Calculated properties

Formula & Symmetry & Case & Functional & Surface formation energy [J/m^2] \\
\hline
Ba2GeS4(001) surface & No. 62 & Ba-terminated, with 2 S beneath & r²SCAN+rVV10 & 0.4 \\